First-principles data

1. Ta15SnGeC14 [P21/m, no. 11]: r²SCAN elongation of the Wulff shape 1.17, flatness of the crystal's equilibrium form 14.45, largest {hkl} Wulff area fraction 89 %, weighted surface energy γ̄ (Wulff shape) 0.39 J m-2, Wulff crystal sphericity 0.34